1. a-InGaZnO$_4$ at a low density of 4.75 g/cm³, O atom (bonded to 1 In, 1 Ga and 2 Zn; 3.20 Å from the defect) at interstitial H (charge +1; as a hydroxyl; nearest metals Ga at 2.2 Å, Zn at 2.3 Å, Zn at 2.4 Å, In at 3.1 Å and Ga at 3.1 Å): r2SCAN meta-GGA (remark: not checked against measurements; a learned potential made the glass; includes a lasting rearrangement of the glass; without the cell's charged background, about 0.2 eV higher per unit of positive charge; with the core hole its sign may differ) initial-state chemical shift of the O 1s binding energy from its mean in the defect-free film 0.72 eV, change in the atom's initial-state O 1s binding energy on introducing the defect 0.14 eV